r2SCAN predicts that the (010) surface of Sc6NiGa5 (space group Cmmm) (6.9 Å film) has a surface energy of 1.3 J/m².
HSE06 predicts that the (110) facet of tetragonal MgMo4Ir5 (space group #123) (7.8 Å thin film) has a work function of 4.7 eV.
r2SCAN predicts that a neutral missing Zn atom (site 3 of 3) in tetragonal Zn6S2Se3Te (space group #115) (supercell size: 24 atoms, reference: pure elements) has a defect formation energy of 3.9 eV.
r2SCAN+D4 predicts that a nanosheet of triclinic BaBi2F12 (space group #2) (2-layer slab) has a cleavage energy of 0.3 J/m².